Crystal	Case	Functional	Remark	Result
O-site N near the a-SiO2/a-InGaZnO4 interface	d = 5.5 Å from interface 1 into a-SiO2, local coordination 2 × Si	HSE06	one site in one model; this method missed its lab check	U_eff (q = 0) 1.73 eV
substitutional Si on the C site near the interface of SiO2 on the polar faces of 4H-SiC, model 3	0.5 Å into 4H-SiC from interface 2 (C face, (000-1), 4H-SiC/SiO2), site bonded to 4 Si	HSE06	one site in one model; includes a wider rearrangement of the stack; not converged with the cell's size; this method missed its lab check	U_eff (q = +1) 0.93 eV
single O vacancy near where Al2O3 meets the In-terminated (001) face of InP	5.8 Å into the amorphous Al2O3 from interface 2, the lower cation-terminated (001) face of InP against Al2O3, at a site bonded to 3 Al	r2SCAN	one site in one model; a nearby site is lower; a lower state of another sort isn't counted; not converged with the cell's size; a lower structure may be missing; the same calculation in HSE06 missed its lab check	U_eff (q = +1) 0.40 eV
near-interfacial O_i defect in an a-Al2O3/a-SiO2 stack	0.9 Å from interface 2 in a-Al2O3, bonded to 4 Al for q = +2 and to 4 Al for q = -2	HSE06	one site in one model; the defect moves or rebonds away from this site; a charge may be bound only by the small cell; this method missed its lab check	U_eff (q = -1) -0.56 eV
O interstitial in amorphous In-Ga-Zn-O (In:Ga:Zn = 1:1:2)	site whose q = 0 relaxed structure is a peroxide, cation distances 1.97 Å (Ga) and 2.05 Å (Ga) for one O, 1.92 Å (Ga) and 1.95 Å (Zn) for the other	r2SCAN	a learned potential made the glass; not checked against measurements, and a related check on crystals missed; a single hole may be bound too weakly; one site in one model; includes a lasting rearrangement of the glass; a lower form of another sort isn't counted	effective correlation energy U -0.69 eV
interstitial H atom near the interface of Si3N4 with GaN(1-100)	2.2 Å into GaN from interface 2, bonded to 1 N in charge state +1 and to 3 Ga in charge state -1	r2SCAN	one site in one model; its rebonding leaves an atom further out short of a bond; the defect moves or rebonds away from this site; the H stays a proton, with its electrons on the stack's own atoms; the same calculation in HSE06 missed its lab check	U_eff (q = 0) -0.48 eV
O-site N near the a-HfO2/a-InGa3Zn2O8 interface	d = 0.1 Å from interface 1 into a-InGa3Zn2O8, first shell 2 Hf / 1 In	HISS	one site in one model; includes a wider rearrangement of the stack; not converged with the cell's size; its depth differs with its charge; the same calculation in HSE06 missed its lab check	U_eff (q = +2) 0.55 eV; U_eff (q = +1) -0.60 eV; U_eff (q = 0) -0.68 eV
Zn on Hf's site near the interface of amorphous HfO2 on amorphous In3GaZn2O8	2.5 Å into the amorphous HfO2 from interface 2, at a site bonded to 7 O	r2SCAN	one site in one model; includes a wider rearrangement of the stack; involves a charge at which the stack's own anions bond to each other; the same calculation in HSE06 missed its lab check	U_eff (q = -1) -0.54 eV
O vacancy in the interfacial region of orthorhombic HfO2(100) on amorphous SiO2	0.3 Å from interface 2 on the o-HfO2 side, site with 2 Hf and 1 Si neighbours	TASK	one site in one model; the same calculation in HSE06 missed its lab check	U_eff (q = -1) 0.16 eV
amorphous indium gallium oxide (In:Ga = 3:1 in atomic ratio) with interstitial oxygen	site whose q = 0 relaxed structure is a peroxide, cation distances 2.11 Å (In) and 2.13 Å (In) for one O, 2.12 Å (In) and 2.14 Å (Ga) for the other	HISS	a learned potential made the glass; not checked against measurements, and a related check on crystals missed; a single hole may be bound too weakly; one site in one model; includes a lasting rearrangement of the glass	effective correlation energy U -0.53 eV
V_O near the Al2O3/Si(001) interface	1.0 Å deep in amorphous Al2O3, measured from interface 2, the lower (001) face of Si, at a site with 2 Al and 1 Si nearest neighbours	HSE06	one site in one model; a nearby site is lower; a lower state of another sort isn't counted; a lower structure may be missing; this method missed its lab check	U_eff (q = +1) -0.73 eV
Zr on Al's site near the interface of amorphous ZrO2 on amorphous Al2O3	1.0 Å into the amorphous Al2O3 from interface 1, at a site bonded to 5 O	HSE06	one site in one model; not converged with the cell's size; this method missed its lab check	U_eff (q = 0) -0.36 eV
amorphous indium zinc oxide (In:Zn = 2:1 in atomic ratio) with interstitial oxygen	at a site where it rests at charge 0 as a peroxide ion, with O bonded to In at 2.26 Å, In at 2.31 Å, In at 2.34 Å, and O bonded to In at 2.22 Å, In at 2.33 Å, Zn at 2.47 Å	HSE06	a learned potential made the glass; not checked against measurements, and a related check on crystals missed; a single hole may be bound too weakly; one site in one model; includes a lasting rearrangement of the glass	effective correlation energy U -0.72 eV
near-interfacial O_i defect in an a-HfO2/a-InGaZnO4 stack	0.7 Å past interface 1 into the amorphous InGaZnO4, for q = +1 bound to 1 In + 1 O, for q = -2 bound to 1 Ga + 1 In + 1 Zn	r2SCAN	one site in one model; the defect moves or rebonds away from this site; its depth differs with its charge; the same calculation in HSE06 missed its lab check	U_eff (q = 0) 1.23 eV
a Ga vacancy near the interface of Al2SiO5 on GaN(0001)	3.5 Å into the GaN from interface 1, the Ga face, (0001), of GaN against Al2SiO5, at a site bonded to 4 N	TASK	one site in one model; includes a wider rearrangement of the stack; the same calculation in HSE06 missed its lab check	U_eff (q = 0) -0.48 eV
O vacancy in the near-interface region of amorphous Al2O3 on (001)-oriented bixbyite In2O3	4.8 Å into bixbyite In2O3 from interface 2, site bonded to 4 In	r2SCAN	one site in one model; not converged with the cell's size; the same calculation in HSE06 missed its lab check	U_eff (q = +1) 0.16 eV
N vacancy near the interface of SiO2 on Si3N4 (model 2)	d = 6.3 Å from interface 2 into a-Si3N4, local coordination 3 × Si	r2SCAN	one site in one model; the same calculation in HSE06 missed its lab check	U_eff (q = +1) -0.09 eV; U_eff (q = 0) 1.29 eV
a Si vacancy near the interface of HfO2 on Si(001)	0.3 Å into the Si from interface 2, the lower (001) face of Si against HfO2, at a site bonded to 2 O + 2 Si	TASK	one site in one model; includes a wider rearrangement of the stack; not converged with the cell's size; the same calculation in HSE06 missed its lab check	U_eff (q = -1) -0.01 eV; U_eff (q = -2) 0.49 eV
N dopant at the O site of amorphous Ga-Zn-O with cation ratio Ga:Zn = 1:2	O site, d(O–Ga) = 1.89, 1.95 Å and d(O–Zn) = 2.09, 2.15 Å in the pristine structure	HISS	a learned potential made the glass; not checked against measurements, and a related check on crystals missed; a single hole may be bound too weakly; one site in one model; may include the glass's own relaxation	effective correlation energy U -0.33 eV
a Ga vacancy near the interface of SiO2 on the polar faces of Al0.25Ga0.75N	5.8 Å into the Al0.25Ga0.75N from interface 1, the metal face, (0001), of Al0.25Ga0.75N against SiO2, at a site bonded to 4 N	HSE06	one site in one model; the defect moves or rebonds away from this site; not converged with the cell's size; a broken-symmetry spin state; this method missed its lab check	U_eff (q = +1) -0.79 eV
interstitial O near the interface of Al2O3 on 4H-SiC(0001)	5.2 Å into the amorphous Al2O3 from interface 2, the C face, (000-1), of 4H-SiC against Al2O3, bonded to 2 Al at charge 0, bonded to 3 Al at charge -2	r2SCAN	one site in one model; the defect moves or rebonds away from this site; its depth differs with its charge; the same calculation in HSE06 missed its lab check	U_eff (q = -1) -0.82 eV
interstitial H near the interface of HfO2 on GaN(0001)	1.1 Å into the amorphous HfO2 from interface 1, the Ga face, (0001), of GaN against HfO2, bonded to 1 O at charge +1, bonded to 1 Ga + 1 Hf at charge -1	r2SCAN	one site in one model; the H stays a proton, with its electrons on the stack's own atoms; its depth differs with its charge; the same calculation in HSE06 missed its lab check	U_eff (q = 0) -3.59 eV
O vacancy near the amorphous SiO2/β-Ga2O3(-201) interface	site with 4 Ga nearest neighbours, 6.1 Å into β-Ga2O3 from interface 2	HSE06	one site in one model; not converged with the cell's size; an unsure charge correction; this method missed its lab check	U_eff (q = +1) -0.92 eV
O-site N near the a-HfO2/a-InGaZn4O7 interface	distance to interface 2 = 1.9 Å, in a-InGaZn4O7, nearest neighbors 1 × Ga, 1 × In, 2 × Zn	TASK	one site in one model; includes a wider rearrangement of the stack; not converged with the cell's size; the same calculation in HSE06 missed its lab check	U_eff (q = +2) -1.24 eV; U_eff (q = +1) -1.35 eV; U_eff (q = 0) 1.47 eV
interstitial O near the interface of amorphous HfO2 on amorphous Al2O3	0.9 Å into the amorphous Al2O3 from interface 2, bonded to 2 O at charge +2, bonded to 2 Al + 2 Hf at charge -2	r2SCAN	one site in one model; includes a wider rearrangement of the stack; the defect moves or rebonds away from this site; not converged with the cell's size; the same calculation in HSE06 missed its lab check	U_eff (q = -1) -0.12 eV
N on O's site in amorphous In-Zn oxide (In:Zn = 1:2)	at an O site originally bonded to Zn at 2.00 Å, In at 2.08 Å, Zn at 2.09 Å, In at 2.09 Å	HSE06 (relaxed in HSE06)	a learned potential made the glass; not checked against measurements, and a related check on crystals missed; one site in one model; may include the glass's own relaxation; includes a lasting rearrangement of the glass; a lower form of another sort isn't counted	effective correlation energy U -0.95 eV
N on Si's site near the interface of SiO2 on Si(001)	1.4 Å into the Si from interface 2, at a site bonded to 4 Si	HSE06	one site in one model; this method missed its lab check	U_eff (q = 0) 0.76 eV
amorphous indium zinc oxide (In:Zn = 5:1 in atomic ratio) with interstitial oxygen	site where the defect resides as a peroxide in charge state 0, first O coordinated by Zn (2.02 Å), Zn (2.04 Å), In (2.26 Å), second O by In (2.14 Å), In (2.15 Å)	HSE06	a learned potential made the glass; not checked against measurements, and a related check on crystals missed; a single hole may be bound too weakly; one site in one model; includes a lasting rearrangement of the glass	effective correlation energy U 0.46 eV
an O vacancy near the interface of amorphous ZrO2 on amorphous SiO2	1.3 Å into the amorphous ZrO2 from interface 2, at a site bonded to 3 Zr	r2SCAN	one site in one model; the defect moves or rebonds away from this site; a nearby site is lower; a lower state of another sort isn't counted; a lower structure may be missing; the same calculation in HSE06 missed its lab check	U_eff (q = +1) 0.14 eV
Ge vacancy near the interface of pseudomorphic Si on Si0.75Ge0.25(001)	7.5 Å deep in Si0.75Ge0.25 from interface 1, site coordinated by 2 Ge and 2 Si	TASK	one site in one model; a nearby site is lower; a lower state of another sort isn't counted; includes a wider rearrangement of the stack; the same calculation in HSE06 missed its lab check	U_eff (q = -1) 0.20 eV
N-on-O substitution close to the Al2O3/Al0.25Ga0.75N(0001) heterointerface	Al2O3/Al0.25Ga0.75N interface #2 (N-polar, (000-1)), 1.7 Å on the amorphous Al2O3 side, bonded to 3 Al	TASK	one site in one model; includes a wider rearrangement of the stack; not converged with the cell's size; the same calculation in HSE06 missed its lab check	U_eff (q = +2) 0.92 eV; U_eff (q = +1) -0.76 eV
near-interfacial O_i defect in an a-HfO2/a-In2O3 stack	interface 1, 2.4 Å into a-HfO2, bonds to 1 Hf + 2 O (q = +2) and to 2 Hf + 2 In (q = -2)	HSE06	one site in one model; the defect moves or rebonds away from this site; its depth differs with its charge; this method missed its lab check	U_eff (q = +1) 0.25 eV